Computed values

Compound & Symmetry & Case & Theory & low-frequency dielectric constant & measured \\
\hline
LiNbO3-type magnesium titanate & - & (10-10) biaxial strain, ε$_{∥}$ = +2%, ε$_{⊥}$ = 0 & r²SCAN & 21.9 & unstrained MgTiO3 (R-3): static permittivity 17 \\
rhombohedral Co$_{4}$P$_{4}$SeS$_{3}$ & R3 & biaxially strained by +2.4% in the (10-10) plane & r²SCAN & 21.7 & - \\